Calculated properties

Crystal, Symmetry, System, Theory, Remark, Result
Li6WN4, P42/nmc, free holes, r2SCAN with spin–orbit coupling, -, 300 K Seebeck coefficient when doped to 1e+18 carriers per cubic centimeter 605 μV/K; 300 K Seebeck coefficient when doped to 1e+19 carriers per cubic centimeter 407 μV/K; 300 K Seebeck coefficient when doped to 1e+20 carriers per cubic centimeter 219 μV/K; 300 K Seebeck coefficient when doped to 1e+21 carriers per cubic centimeter 100 μV/K
BiCuO3, Pnma, electron carriers, r2SCAN with spin–orbit coupling, "The undoped crystal's own electrons and holes change the coefficient by 10 μV/K or more up to 10¹⁸ per cm³ at 600 K and up to 10¹⁹ at 900 K, and the second set's often at heavier doping and lower temperature too. Those values hang on the gap, and on giving electrons and holes the same relaxation time. r2SCAN usually makes a gap too narrow. HSE06 gives these bands a gap of 1.58 eV", 300 K Seebeck coefficient when doped to 1e+18 carriers per cubic centimeter -698 μV/K; 300 K Seebeck coefficient when doped to 1e+19 carriers per cubic centimeter -500 μV/K; 300 K Seebeck coefficient when doped to 1e+20 carriers per cubic centimeter -305 μV/K; 300 K Seebeck coefficient when doped to 1e+21 carriers per cubic centimeter -126 μV/K
C8H5N4NaO4, P-1, free holes, r2SCAN with spin–orbit coupling, "The holes are so heavy that they may hop rather than move in bands, which the calculation assumes", 300 K Seebeck coefficient when doped to 1e+18 carriers per cubic centimeter 773 μV/K; 300 K Seebeck coefficient when doped to 1e+19 carriers per cubic centimeter 574 μV/K; 300 K Seebeck coefficient when doped to 1e+20 carriers per cubic centimeter 376 μV/K; 300 K Seebeck coefficient when doped to 1e+21 carriers per cubic centimeter 178 μV/K
CaPdTe, P63/mmc, holes, HSE06 with spin–orbit coupling, -, 300 K Seebeck coefficient when doped to 1e+18 carriers per cubic centimeter 231 μV/K; 300 K Seebeck coefficient when doped to 1e+19 carriers per cubic centimeter 93 μV/K; 300 K Seebeck coefficient when doped to 1e+20 carriers per cubic centimeter 49 μV/K